With DFT-r2SCAN, we obtain for a (10-11) slab of SiC in P6_3mc (4H polytype, 15.5 Å slab, relaxed in the 1×1 cell, cut between atomic planes 0.48 Å apart, with Si outermost on one side and C on the other, on the side cut with C outermost, for the outermost C atom) (remark: may depend on the slab's thickness) a vertical shift from the bulk lattice site (positive towards the vacuum) of -0.05 Å, a magnitude of the lateral shift from the unrelaxed bulk position of 0.95 Å, a Bader effective charge Q of -2.00 e, a shortest C-Si interatomic distance of 1.833 Å and an atomic magnetic moment of 0.47 μB.